Simulation summary

| Crystal | System | Functional | Remark | Result |
|---|---|---|---|---|
| BNH3F3(s) | molecular crystal, space group Pbca, 8 formula units per primitive cell | r2SCAN+rVV10//rev-vdW-DF2 | the same calculation in rev-vdW-DF2 missed its lab check on differences between like compounds; melting and decomposition are ignored; the molecule's bonding changes as it leaves the crystal | log10 of the vapor pressure in Pa at 25 °C -7.7; log10 of the vapor pressure in Pa at 175 °C -0.3; log10 of the vapor pressure in Pa at 225 °C 1.1; log10 of the vapor pressure in Pa at 275 °C 2.3; sublimation point at 1 Torr 540 K |
| GaN | interstitial hydrogen atom paired with a tin substitutional on gallium, net spin 1 μB at charge +1 and 0 μB at charge 0, in a metastable form at charge +1 | HSE06 | one charge is never the lowest (negative U); such values missed their lab check | reorganization energy in charge state +1, from the optimized geometry of charge state 0 0.79 eV; mean number of phonons emitted (Huang–Rhys factor) on relaxing in charge state +1 from the charge 0 geometry 19; effective vibrational energy ħΩ of the charge +1 state along the +1/0 configuration coordinate 38 meV; reorganization energy in charge state 0, from the optimized geometry of charge state +1 1.11 eV; mean number of phonons emitted (Huang–Rhys factor) on relaxing in charge state 0 from the charge +1 geometry 21; effective vibrational energy ħΩ of the charge 0 state along the +1/0 configuration coordinate 49 meV |
| amorphous In-Zn-O with In:Zn = 1:3 | In atom (bonded to 5 O; 3.56 Å from the defect) at an O vacancy holding one H (charge -1; as H on metal; the missing O was bonded to 1 In and 3 Zn; nearest metals Zn at 1.3 Å, In at 2.0 Å, Zn at 2.1 Å, Zn at 2.3 Å and Zn at 3.1 Å) | LAK on r2SCAN geometries | such values missed their lab check, which had only other elements; a learned potential made the glass; it may ionize in a larger cell; metals trap two of the electrons, and in HSE06 such forms are almost never as stable as charge +1 | C_Q(¹¹⁵In) 121 MHz |
| cubic Y2O3 | vanadium substitutional on yttrium, on the Y site with 6 O neighbours at a mean 2.28 Å, net spin 1 μB at charge +1 and 2 μB at charge 0 | HISS | such values missed their lab check | reorganization energy in charge state +1, from the optimized geometry of charge state 0 1.30 eV; mean number of phonons emitted (Huang–Rhys factor) on relaxing in charge state +1 from the charge 0 geometry 21; effective vibrational energy ħΩ of the charge +1 state along the +1/0 configuration coordinate 60 meV; reorganization energy in charge state 0, from the optimized geometry of charge state +1 1.34 eV; mean number of phonons emitted (Huang–Rhys factor) on relaxing in charge state 0 from the charge +1 geometry 24; effective vibrational energy ħΩ of the charge 0 state along the +1/0 configuration coordinate 52 meV |
| 2H-MoTe2 (P63/mmc) with Ta on 12.5% of the Mo sites (1.6×10²¹ cm⁻³) | bulk layered crystal, periodic array of neutral dopants, at the undoped r2SCAN+rVV10 lattice, no spin-orbit coupling | HSE06 on r2SCAN+rVV10 geometries | not checked against measurements; unreliable, as the coarse k-mesh may polarize the carriers falsely | exchange splitting of the valence band maximum (minority minus majority spin) 0.087 eV; minority-spin CBM minus majority-spin CBM 0.023 eV |
| (100) surface of TiN, initially bare, with 8.4 oxygen atoms added per square nanometer | recoil ejection of Ti from the surface, kick along the outward normal to the Ti atom, which has 1 Ti-N and 4 Ti-O bonds to the surface and lies 0.25 Å below the highest atom, 0.71 nm² cell at 0 K | RPBE on r2SCAN geometries | not checked against measurements; the free atom's calculated spin isn't the real one's | neutral Ti removal energy at frozen geometry 16.86 eV |
| am-Ga2O3 | Ga atom (bonded to 6 O at 1.94 to 2.10 Å), defect-free, quenched sample 6 | r²SCAN | such values missed their lab check; a learned potential made the glass | ⁷¹Ga quadrupole coupling constant (C_Q) -8.1 MHz; ηQ 0.78 |
| α-cristobalite SiO2(101) with 4.9 single silanols per nm² | O atom (in C3H8O2V; bonded to V) of the adsorbed product of the step O-VO(OiPr)2* → O-VHO(OiPr)* + Me2C=O (earlier: VO(OiPr)3 binds at O-H and loses OiPr as iPrOH), coverage 0.61 per nm² | PBEsol ΔSCF on r2SCAN+rVV10 geometries | its lab check passed, but had no case like this; the product may have lower forms | O 1s BE (vs. E_vac of the adsorbate-free surface, one-point calibration to experiment) 536.97 eV; O 1s core-level shift with respect to the substrate line -0.97 eV |
| cubic diamond (C) | substitutional technetium impurity, net spin 1 μB at charge 0 and 0 μB at charge -1 | HISS | such values missed their lab check | vertical emission energy for radiative capture of an electron by the defect in charge state 0 2.54 eV; Franck-Condon photoionization energy for electron release from charge -1 2.59 eV; vertical PL energy, valence band hole captured by the defect at q = -1 3.43 eV; vertical hole photoionization energy of the defect in charge state 0 3.48 eV |
| amorphous In-Ga-O with In:Ga = 2:1 | O atom (bonded to 2 In and 1 Ga at 1.88 to 2.15 Å), defect-free, quenched sample 5 | HSE06 on r2SCAN geometries | such values missed their lab check; a learned potential made the glass | NQCC C_Q for ¹⁷O 4.45 MHz |
| In-Ga-Zn oxide (amorphous, 1:2:1 metal atomic ratio) | O atom (bonded to 1 In and 2 Ga; 3.73 Å from the defect) at an O vacancy (charge +2; the missing O was bonded to 1 In and 2 Ga; nearest metals Ga at 2.1 Å, Ga at 2.3 Å, In at 3.2 Å, In at 3.4 Å and Ga at 3.5 Å) | LAK on r2SCAN geometries | such values missed their lab check; a learned potential made the glass; the structure isn't a minimum in HSE06; includes a lasting rearrangement of the glass | NQCC C_Q for ¹⁷O 4.42 MHz |
| CHCCHCO adsorbed on the Al/Ru termination of RuAl(110) | - | rev-vdW-DF2 | - | change in zero-point energy upon adsorption 0.05 eV; q_Bader(ads) -1.96 e; change in work function due to adsorption of one adsorbate per 1.01 nm² -0.19 eV; ω_max of the adsorbate (harmonic) 3056 1/cm |